PBEsol gives Hf2NbTi2C5(010) in Imm2 (t_film = 6.7 Å) (remark: doubtful) a density of electronic states g(E) within roughly 0.2 eV on either side of the Fermi level of 0.200 states/eV per atom.
LDA predicts that the Va_B^× defect in GaBP2 in P3m1 (36-atom host supercell) (remark: doubtful) has a net spin magnetisation per cell of 0.001 μB and a largest on-site spin moment of 0.000 μB.
HSE06@PBE predicts that SnSiO4 in C2 has a computed bandgap of 4.4 eV.
r2SCAN gives the Sn_Al defect (12-fold site) in La3Al11 in C2/m (1 of 22 replaced) a ΔE_sub of 0.1 eV.
PBE predicts that ordered In0.4Ga0.2Al0.4As(010) in Cm (t_film = 4.2 Å) has a computed bandgap of 1.7 eV.
PBEsol gives ordered InP0.8Sb0.2(11-20) in R3m (t_film = 6.4 Å) a surface energy σ of 0.6 J m⁻².
HSE06 predicts that Al3PAs2(11-20) in P3m1 (t_film = 4.0 Å) has a computed bandgap of 2.8 eV.
PBE predicts that a neutral Co vacancy in CoAl5 in P2/m (under +2% of biaxial strain in the (001) plane ({111} on the underlying cubic axes), 24-atom cell, Co-rich) has a formation energy E_f of 1.5 eV.
MACE-MPA-0 (machine-learned potential) gives Ge substituting for Si in Li2CaSiO4 in I-42m (1 in 4) a ΔE_sub of 3.5 eV.
PBE predicts that the (11-20) surface of Ga2Al2As3Sb in R3m (6.2 Å film) has an average nearest-neighbour interatomic distance of 2.503 Å, a separation of the film's two opposite outermost atomic planes of 5.017 Å and a min. internuclear distance of 2.454 Å.
PBEsol predicts that Li2MgPb(0001) in P6_3/mmc (t_film = 17.3 Å) has a surface energy σ of 0.3 J m⁻².
PBE0 gives Hg3Zn3Te5Se in P31m a computed bandgap of 1.3 eV.
r2SCAN gives the Va_N^× defect (site 6 of 6) in ordered YSc1.5In0.5N3 in Pm (36-atom host supercell) a net spin magnetisation per cell of 0.994 μB and a largest on-site spin moment of 0.069 μB.
LDA gives Cs2AgInBr2Cl4 in I4/mmm (remark: doubtful: the gap is so narrow that the bands may be inverted) a harmonic mean of the directional hole effective masses of 0.536 m_0.
rev-vdW-DF2 predicts that BiSb3S6 in Cm has a harmonic mean of the directional hole effective masses of 1.296 m_0.
PBE gives the Va_Au^× defect (next to 4 Cd and 8 Ni) in Ni3Au2Cd3 in Pmmm (32-atom host supercell) a mean outward displacement of first-shell atoms from the defect site of -0.050 Å and a max. displacement of host atoms of 0.413 Å.